Calculated properties

1. alpha-GaN, Ga-site Pt, charge -1, spin 1, about C3v symmetry, nucleus: Ga with 4 N at 1.91 to 1.97 Å, 3.18 Å from the atom with the most spin, mean of 6 alike: r²SCAN on HSE06 geometries ⁶⁹Ga quadrupolar coupling constant C_Q -12.1 MHz, Voronoi spin population of the atom 0.008 electrons
2. monoclinic Ga2O3, Ca-Zn pair (Ca_{Ga}–Zn_{Ga}), charge -1, spin 1/2, on the Ga site with 4 O at a mean 1.84 Å and the Ga site with 6 O at a mean 2.00 Å, about C1 symmetry, nucleus: Ga with 4 O at 1.81 to 1.86 Å, 1.86 Å from the atom with the most spin: DD-PBE0 on HSE06 geometries ⁶⁹Ga quadrupolar coupling constant C_Q 29.5 MHz, Voronoi spin population of the atom -0.005 electrons